With r²SCAN, we obtain for CaHfIr [P4/nmm, No. 129] a K0 of 73 GPa.

Calculations on Au6K4S5 [P-62c, No. 190] with r2SCAN+rVV10 yield a K0 of 27 GPa.

With r²SCAN, we obtain for CuRu4Zr5 [P4/mmm, No. 123] a K0 of 175 GPa.

Calculations on CrGa2Ir4Sc [P4/mmm, No. 123] with r²SCAN yield a K0 of 228 GPa.

Calculations on Sc3Ge2S [Immm] with r²SCAN yield a K0 of 86 GPa.

With r²SCAN, we obtain for AgTiMoO6 [P1] a K0 of 102 GPa.

With r²SCAN, we obtain for F6GeMg [R-3, No. 148] a K0 of 31 GPa.

Calculations on Sc8GeAs3Se4 [R-3m] with r²SCAN yield a K0 of 86 GPa.

With r2SCAN+rVV10, we obtain for Sb2SnTe3Y6 [C2/m, No. 12] a K0 of 64 GPa.

Calculations on Ca2IrRhZn [Imm2, No. 44] with r²SCAN yield a K0 of 87 GPa.

Calculations on CsKP2Yb2 [P4mm, No. 99] with r2SCAN+rVV10 yield a K0 of 26 GPa.

With r²SCAN, we obtain for BaGaF5 [P212121] a K0 of 47 GPa.

With r²SCAN, we obtain for GdK3O7Si2 [P6_3/mcm, No. 193] a K0 of 92 GPa.

With r²SCAN, we obtain for As6Ca5Ge2 [Pbam, No. 55] a K0 of 50 GPa.

Calculations on NiPt3 [C2/m, No. 12] with r²SCAN yield a K0 of 244 GPa.

With r2SCAN+rVV10, we obtain for Cl6NaTa [P2_1/c, No. 14] a K0 of 14 GPa.